Calculated properties

formula & symmetry & case & method & remark & result \\
\hline
TaMoNbWN4 & #25 & +3% shear strain between [100] and [010] & CHGNet 0.3.0 (machine-learned potential) & - & strain energy per atom 1.894 meV atom⁻¹; shear stress 1.796 GPa \\
lithium zinc titanium hydride Li2ZnTiH8 & #2 & +1.5% uniaxial strain along [001] & PET-OMat-S (machine-learned potential) & doubtful: it relaxed to a cell whose proportions differ from the given one's by over 8% & strain energy per atom -0.006 meV atom⁻¹; axial stress under uniaxial loading (tensile positive) 0.079 GPa \\
4H-SiC & #186 & -3% biaxial strain in the (0001) plane & PET-OMat-S (machine-learned potential) & - & strain energy per atom 36.58 meV atom⁻¹; avg. in-plane stress (+ = tension) -19.62 GPa \\
RbNaH2O2 & Pm & +2% biaxial strain in the (001) plane & PBE & - & strain energy per atom 1.569 meV atom⁻¹; avg. in-plane stress (+ = tension) 0.702 GPa \\
indium gallium aluminum antimonide In2GaAlSb4 & #156 & +2.4% biaxial strain in the (0001) plane & r2SCAN & - & strain energy per atom 11.70 meV atom⁻¹; avg. in-plane stress (+ = tension) 2.350 GPa \\
α-cristobalite SiO2 & P41212 & +1.2% biaxial strain in the (001) plane & PBEsol & - & strain energy per atom 0.187 meV atom⁻¹; avg. in-plane stress (+ = tension) 0.593 GPa \\
Cd2SSe & #123 & +1.6% uniaxial strain along [001] & r2SCAN+D4 & - & strain energy per atom 1.749 meV atom⁻¹; axial stress under uniaxial loading (tensile positive) 1.601 GPa \\
CuSn3O4 & P4mm & +4.5% biaxial strain in the (100) plane, other dimensions held & rev-vdW-DF2 & doubtful & strain energy per atom 15.86 meV atom⁻¹ \\
lead titanium tin oxide Pb3Ti2SnO9 & #99 & -1.5% biaxial strain in the (001) plane & PBEsol & - & strain energy per atom 0.754 meV atom⁻¹; avg. in-plane stress (+ = tension) -0.651 GPa \\
In3AlP2Sb2 & R3m & -1% uniaxial strain along [11-20] & PBEsol & - & strain energy per atom 0.471 meV atom⁻¹; axial stress under uniaxial loading (tensile positive) -0.605 GPa \\
cubic BaSnO3 & - & -1% uniaxial strain along [001] & rigid-ion Morse (force field) & - & strain energy per atom 0.975 meV atom⁻¹; axial stress under uniaxial loading (tensile positive) -2.253 GPa \\
CuSb4AlTe8 & #12 & -1% uniaxial strain along [010] & LDA & - & strain energy per atom 0.491 meV atom⁻¹; axial stress under uniaxial loading (tensile positive) -0.623 GPa \\
W3MoSe6Te2 & #25 & +2% uniaxial strain along [001] & PET-OMat-S+D3(BJ) (machine-learned potential) & - & strain energy per atom 3.890 meV atom⁻¹; axial stress under uniaxial loading (tensile positive) 2.896 GPa \\
Al4PAs2Sb & #25 & +2.4% uniaxial strain along [100], other dimensions held & PBEsol & - & strain energy per atom 5.131 meV atom⁻¹; axial stress under uniaxial loading (tensile positive) 2.892 GPa \\
zirconium titanium nitride ZrTiN2 & #123 & -1% biaxial strain in the (110) plane & SevenNet-l3i5 (machine-learned potential) & - & strain energy per atom 4.194 meV atom⁻¹; avg. in-plane stress (+ = tension) -6.193 GPa \\
rhombohedral BiFeO3 & - & +1% biaxial strain in the (0001) plane, other dimensions held & SevenNet-l3i5 (machine-learned potential) & - & strain energy per atom 2.349 meV atom⁻¹; avg. in-plane stress (+ = tension) 2.885 GPa \\
rutile GeO2 & P42/mnm & -0.5% biaxial strain in the (001) plane & PET-OMAD-S (machine-learned potential) & - & strain energy per atom 0.540 meV atom⁻¹; avg. in-plane stress (+ = tension) -1.862 GPa \\
Cd4SSeTe2 & R3m & +4.5% biaxial strain in the (0001) plane, other dimensions held & PET-OMat-S+D3(BJ) (machine-learned potential) & - & strain energy per atom 35.56 meV atom⁻¹; avg. in-plane stress (+ = tension) 3.734 GPa \\
Fe-Co-Pt compound Fe4Co5Pt & #65 & +1% uniaxial strain along [001], other dimensions held & EAM (force field) & - & strain energy per atom 1.146 meV atom⁻¹; axial stress under uniaxial loading (tensile positive) 3.141 GPa \\
Mo2S3Se & - & nanosheet, +0.75% uniaxial strain along a shortest lattice vector & PBE & - & strain energy per atom 0.566 meV atom⁻¹; uniaxial stress (tension positive) 0.863 N/m \\
CsPbBr2I & #38 & +3% uniaxial strain along [100] & PET-OMAD-S+D3(BJ) (machine-learned potential) & - & strain energy per atom 4.448 meV atom⁻¹; axial stress under uniaxial loading (tensile positive) 1.132 GPa \\
LiBaB3S6 & #9 & +3% biaxial strain in the (001) plane & PBE & - & strain energy per atom 5.645 meV atom⁻¹; avg. in-plane stress (+ = tension) 1.317 GPa \\
In6PNAs4 & #25 & +2.4% biaxial strain in the (001) plane, other dimensions held & PBEsol & - & strain energy per atom 11.73 meV atom⁻¹; avg. in-plane stress (+ = tension) 3.041 GPa \\
Mg-Au-In compound Mg2AuIn & #25 & -2% biaxial strain in the (010) plane & PBE & doubtful & strain energy per atom 4.092 meV atom⁻¹ \\